DFT results

Calculations on an F atom (bonded to C, and to Hf of the surface) of intact adsorbed hexafluoroacetylacetone (enol) on (001)-oriented monoclinic HfO2 after surface hydroxylation (7.6 × 10¹⁴ OH/cm² in bridging sites) (coverage = 0.95/nm2) with r2SCAN+rVV10 (remark: at best metastable, as a reacted form is lower) yield an internuclear distance of the fluorine-carbon bond of 1.38 Å, an interatomic distance of the F-Hf bond (adsorbate to substrate) of 2.47 Å and a vertical distance above the highest heavy atom of the adsorbate-free surface of 1.1 Å.

Calculations on an ordered monolayer of the amine C6H7N (R-NH2 → RNH2*, R = phenyl) on clean rutile TiO2 (110) surface (areal density 3.49 nm⁻², 2-molecule supercell) with r2SCAN+rVV10 on rev-vdW-DF2 geometries (remark: not checked against measurements; sensitive to the slab's thickness) yield an average reaction energy per adsorbate (uncoated surface and gas as reference, negative = favourable) of -1.55 eV.

Calculations on a Zn atom (bonded to 5 O at 1.95 to 2.14 Å) in amorphous multicomponent oxide with In, Ga and Zn cations in a mole ratio of 2:1:3 (quenched structure 6, no defects) with HSE06 on r2SCAN geometries (remark: such values missed their lab check; a learned potential made the glass) yield a C_Q(⁶⁷Zn) of 10.2 MHz.

Calculations on the reaction SiH3CH3* → CH3* + SiH3* on Si-terminated Mo3Si(110) precovered with 3.7 PF3 per nm² (1.35 nm² cell) with harmonic transition-state theory on r2SCAN+rVV10//rev-vdW-DF2 (remark: the same calculation in rev-vdW-DF2 missed its lab check on clean surfaces' barriers; the layer rearranges into a higher form than its reference, and a lower one may exist) yield a log10(kf/s⁻¹) at 200 °C of 0.6, a log10(kf/s⁻¹) at 300 °C of 2.7, a log10(kf/s⁻¹) at 400 °C of 4.2, a log10 kb (s⁻¹ per site, unit coverages) at 300 °C of 5.3 and a common logarithm of the reaction probability per surface collision from the gas phase at 300 °C, layer blocking not included of -5.5.

Calculations on Sb_Hf defect in a free-standing 1T-HfS2 monolayer with r2SCAN+rVV10 (remark: such values missed their lab check) yield a trap level Et − Ev (+1/0) of 0.45 eV, a trap depth Ec − Et (+1/0) of 1.18 eV, a position of the +1/0 defect transition level relative to E_vac of -6.26 eV, a trap level Et − Ev (0/−1) of 0.73 eV, a trap depth Ec − Et (0/−1) of 0.90 eV and a position of the 0/-1 defect transition level relative to E_vac of -5.98 eV.

Calculations on an O atom (bonded to 1 In and 2 Ga; 3.75 Å from the defect) at interstitial H (charge +1; as a hydroxyl; nearest metals Ga at 2.4 Å, In at 2.5 Å, In at 2.5 Å, Zn at 2.7 Å and Ga at 2.9 Å) in amorphous multicomponent oxide with In, Ga and Zn cations in a mole ratio of 1:3:2 with r2SCAN (remark: such values missed their lab check; a learned potential made the glass) yield a ¹⁷O NMR quadrupolar coupling parameter C_Q of 5.19 MHz and a ηQ of 0.46.

Calculations on Ni on Cd's site in Mg3CdTe4 (space group P-43m) (an ordered alloy) with HSE06 (remark: this method missed its lab check on levels) yield a free-to-bound emission linewidth at room temperature (hole capture in charge state -1) of 0.25 eV.

Calculations on Al on Ge's site next to interstitial Li in diamond-cubic Ge (space group Fd-3m) (at the measured lattice, charge 0, atom: Ge with 3 Ge at 2.44 to 2.48 Å, 1 Al at 2.48 Å and 1 Li at 2.80 Å, 2.5 Å from the defect) with r2SCAN ΔSCF (remark: such values missed their lab check; one k-point can split like atoms by about 0.3 eV) yield an EB(Ge 2p) − EB(Ge 2p, perfect crystal) of -0.28 eV, a Ge 2p initial-state CLS vs. defect-free bulk of -0.27 eV and a final-state term of the Ge 2p CLS (referenced to the defect-free bulk) of -0.01 eV.